Simulation summary

* Bi atom dissolved interstitially in amorphous W$_{39}$Si$_{23}$N$_{38}$, largest-void insertion with ionic relaxation, mean of the per-site values: RPBE on r²SCAN geometries (remark: the same calculation in r2SCAN missed its lab check; a learned potential made the glass; the glass settled further at some sites; single hops understate the barrier to diffusion) minimum single-hop barrier 1.60 eV
* an extra B atom in amorphous Ru37Ta37N26, relaxed from the largest voids, mean over sites: PBEsol on r²SCAN geometries (remark: the same calculation in r2SCAN missed its lab check; a learned potential made the glass; some hops end in hardly any well; single hops understate the barrier to diffusion) minimum single-hop barrier 1.16 eV, E$_{sol}$ at the saddle point of the easiest hop, referenced to bulk B 1.22 eV
* La atom dissolved interstitially in amorphous Ir$_{45}$Ta$_{55}$, largest-void insertion with ionic relaxation, mean of the per-site values: r²SCAN (remark: this method missed its lab check; a learned potential made the glass; other atoms move most in some hops; some hops end in hardly any well; single hops understate the barrier to diffusion) minimum single-hop barrier 2.24 eV
* an extra Pt atom in amorphous Ru50Zr50, relaxed from the largest voids, mean over sites: PBEsol on r²SCAN geometries (remark: the same calculation in r2SCAN missed its lab check; a learned potential made the glass; single hops understate the barrier to diffusion) minimum single-hop barrier 1.21 eV
* P atom dissolved interstitially in amorphous Ru$_{50}$Ti$_{50}$, largest-void insertion with ionic relaxation, mean of the per-site values: PBEsol on r²SCAN geometries (remark: the same calculation in r2SCAN missed its lab check; a learned potential made the glass; the glass settled further at some sites; single hops understate the barrier to diffusion) minimum single-hop barrier 0.95 eV
* Y atom dissolved interstitially in amorphous Ru$_{37}$Ta$_{37}$N$_{26}$, largest-void insertion with ionic relaxation, mean of the per-site values: PBEsol on r²SCAN geometries (remark: the same calculation in r2SCAN missed its lab check; a learned potential made the glass; some hops end in hardly any well; single hops understate the barrier to diffusion) minimum single-hop barrier 2.72 eV, E$_{sol}$ at the saddle point of the easiest hop, referenced to bulk Y 1.94 eV
* Sb atom dissolved interstitially in amorphous ZrB$_2$, largest-void insertion with ionic relaxation, mean of the per-site values: PBEsol on r²SCAN geometries (remark: the same calculation in r2SCAN missed its lab check; a learned potential made the glass; some hops end in hardly any well; single hops understate the barrier to diffusion) minimum single-hop barrier 2.72 eV, E$_{sol}$ at the saddle point of the easiest hop, referenced to bulk Sb 4.57 eV
* an extra K atom in amorphous TaB2, relaxed from the largest voids, mean over sites: PBEsol on r²SCAN geometries (remark: the same calculation in r2SCAN missed its lab check; a learned potential made the glass; single hops understate the barrier to diffusion) minimum single-hop barrier 2.12 eV, E$_{sol}$ at the saddle point of the easiest hop, referenced to bulk K 7.27 eV